Computed values

Compound, Symmetry, Case, Method, Lattice constant a [Å], Lattice constant b [Å], Lattice constant c [Å], Density [g/cm³], Mean distance to the nearest neighbour [Å], Shortest distance from S to its first shell of neighbours [Å]
Cd5S4Se, Cm, +4.5% uniaxial strain along [010], HSE, 13.87, 4.387, 10.18, 4.833, 2.563, 2.550